DFT results

USn (R-3m), +2.4% uniaxial strain along [0001]
functional: LDA
V/N: 22.5 A^3/atom